Calculated properties

crystal	space group	method	result
Ta₂MoS₆	Cm, #8	r2SCAN+rVV10	average partial charge on tantalum by Bader partitioning 1.88 e; average partial charge on molybdenum by Bader partitioning 1.29 e; average partial charge on sulfur by Bader partitioning -0.84 e
KCd₄As₃	R-3m, #166	r2SCAN+rVV10	Cd 4d PDOS at E_F (states/eV/Cd atom) 0.001; As 4s PDOS at E_F (states/eV/As atom) 0.00; As 4p PDOS at E_F (states/eV/As atom) 0.024
Sr₃PdSn₃Ge₂	P-62m, #189	r2SCAN	elastic modulus c11 70.3 GPa; elastic modulus c12 54.2 GPa; elastic modulus c13 30.9 GPa; elastic modulus c33 106 GPa; elastic modulus c44 36.2 GPa
Sc₂ZrO	Cmmm, #65	r2SCAN	perceptual lightness L* 76; CIE 1976 a* coordinate -1; b* (CIELAB color) 2; CIELAB chroma 2
LaNi₂SnGe	P4/nmm, #129	r2SCAN	La 5d PDOS at E_F (states/eV/La atom) 0.71; La 4f PDOS at E_F (states/eV/La atom) 0.085; Ni 3d PDOS at E_F (states/eV/Ni atom) 0.65; Sn 5s PDOS at E_F (states/eV/Sn atom) 0.028; Sn 5p PDOS at E_F (states/eV/Sn atom) 0.26; Ge 4s PDOS at E_F (states/eV/Ge atom) 0.027
MgPd2PtO6	Cmmm	r2SCAN	minimum Pt–O interatomic distance 1.94 Å; minimum Pd–O interatomic distance 2.02 Å; minimum Mg–O interatomic distance 2.16 Å
PdPt₁₄Ga	Amm2, #38	r2SCAN	electric field gradient V_zz at Pd 2.76 ×10²¹ V/m²; electric field gradient asymmetry η at the palladium nucleus 0.11; size of the Pd NMR quadrupolar coupling C_Q 44.0 MHz; max. NQR freq. (Pd) 13.2 MHz; electric field gradient V_zz at Ga 1.21 ×10²¹ V/m²; electric field gradient asymmetry η at the gallium nucleus 0.71
Y₃Ga₂Si₂	C2/m, #12	r2SCAN	number of electrons in occupied 4d states per Y atom 2.1; band center ε_4d − E_F of occupied Y states -2.07 eV; number of electrons in occupied 4s states per Ga atom 1.0; band center ε_4s − E_F of occupied Ga states -7.37 eV; number of electrons in occupied 4p states per Ga atom 2.4; band center ε_4p − E_F of occupied Ga states -3.06 eV
RhPdZnAl	P4mm	r2SCAN	reflectance at 450 nm 44 %; reflectance at 550 nm 50 %; reflectance at 633 nm 53 %; reflectance at 650 nm 53 %
Ba3Ge2Si2	C2/m	r2SCAN	reflectance at 450 nm 33 %; reflectance at 550 nm 36 %; reflectance at 633 nm 38 %; reflectance at 650 nm 39 %
Ca₇In₁₀	R-3m, #166	r2SCAN	unscreened plasma energy of the conduction electrons 2.77 eV; smallest principal value of unscreened ħω_p 2.61 eV; position of the lowest plasmon resonance 10.94 eV; plasmonic figure of merit −ε′/ε″ at 633 nm 0.26; percentage of solar radiation absorbed by an opaque slab 38 %; visible transmittance T_vis at a film thickness of 10 nm 23 %
YPoBr	Pmmn	r2SCAN with spin–orbit coupling	r²SCAN bandgap including SOC 0.75 eV
Ba₂HOBr	P3m1, #156	r2SCAN+rVV10	dE_g/dP 5.1 meV/GPa; calculated band-gap deformation potential dE_g/d ln V -0.20 eV; calculated a_V (lowest direct gap) -0.09 eV; K 39.0 GPa
SrAl₂SnS₆	C2/c, #15	r2SCAN+rVV10	electron effective mass m_n* (density of states) 0.35 mₑ; N_C (300 K) 5.3e+18 per cm³; energy difference between the first and second conduction bands 0.88 eV; valence-band hole effective mass 2.2 mₑ; m*_DOS,h 3.1 mₑ; effective DOS N_v (T = 300 K) 1.4e+20 per cm³
Ta₄GeC₂N	P-6m2, #187	r2SCAN	density of states at the Fermi level 0.32 per eV per atom
Ca₃LaAu₄	Im-3m, #229	r2SCAN	reflectance at 450 nm 32 %; reflectance at 550 nm 68 %; reflectance at 633 nm 67 %; reflectance at 650 nm 64 %
SrBi2ZrO6	R3	r2SCAN	electric field gradient V_zz at Sr 7.32 ×10²¹ V/m²; electric field gradient asymmetry η at the strontium nucleus 0.00; size of the Sr NMR quadrupolar coupling C_Q 54.0 MHz; max. NQR freq. (Sr) 9.00 MHz; electric field gradient V_zz at Zr 6.78 ×10²¹ V/m²; electric field gradient asymmetry η at the zirconium nucleus 0.00
In2Ga3Sn2	P-1	r2SCAN	imaginary dielectric function ε_2 (interband only) at 0.5 eV 137; imaginary dielectric function ε_2 (interband only) at 0.75 eV 101; imaginary dielectric function ε_2 (interband only) at 1 eV 80; imaginary dielectric function ε_2 (interband only) at 1.25 eV 69; imaginary dielectric function ε_2 (interband only) at 1.5 eV 54; imaginary dielectric function ε_2 (interband only) at 2 eV 27
VMnB	P-62m	r2SCAN	perceptual lightness L* 82; CIE 1976 a* coordinate 2; b* (CIELAB color) -4; CIELAB chroma 4
Sc₃Ni₆In₂	Im-3m, #229	r2SCAN	size of the Ni NMR quadrupolar coupling C_Q 8.97 MHz; max. NQR freq. (Ni) 4.78 MHz; electric field gradient V_zz at In 6.76 ×10²¹ V/m²; electric field gradient asymmetry η at the indium nucleus 0.00; size of the In NMR quadrupolar coupling C_Q 126 MHz; max. NQR freq. (In) 21.0 MHz
VFePd₄	Pmmm, #47	r2SCAN	plasma frequency ω_p 4.37 eV; RMS Fermi velocity 3.94 ×10⁵ m/s; figure of merit ρ_0λ 11.3 ×10⁻¹⁶ Ω m²; minimum plasma frequency 2.84 eV; largest intraband plasma frequency 5.68 eV; resistivity–mean free path product along the best axis 7.13 ×10⁻¹⁶ Ω m²
Mn₂RhS₄	P4₁22, #91	HSE06	calculated VBM–CBM gap 1.03 eV
Ca₂AgAl	P4/mmm, #123	r2SCAN	plasma frequency ω_p 5.67 eV; RMS Fermi velocity 7.20 ×10⁵ m/s; figure of merit ρ_0λ 11.7 ×10⁻¹⁶ Ω m²; minimum plasma frequency 5.30 eV; largest intraband plasma frequency 5.84 eV; resistivity–mean free path product along the best axis 11.4 ×10⁻¹⁶ Ω m²
Ta3Rh	Pm-3n	r2SCAN	volume per atom 17.0 Å³/atom